When Y3LuGa2B2 (Cm) is calculated with r2SCAN meta-GGA (remark: doubtful: the cell and its end members may not have kept one structure), the ΔH_mix relative to Y₃LuB₄ (Cm) and Y₃LuGa₄ (Cm) is 196.8 meV/atom.